Al-for-Hf substitution in the amorphous HfO₂ layer of an Ru(0001)-electrode stack (8-fold O-coordinated site in a-HfO₂, 5.5 Å from the electrode's outermost plane at interface 1, 10.5×10¹³ cm⁻²) was studied in HSE06 hybrid DFT (remark: one site in one model; run without spin), where its defect charge q for the Fermi level at that of the electrode equals -1 e, its number of electrons donated to the metal gate by the defect, Bader partitioning equals -0.40, its minimum bond length at the Al atom (Al–O bond) equals 1.870 Å and its Bader partial charge of Al equals 2.59 e.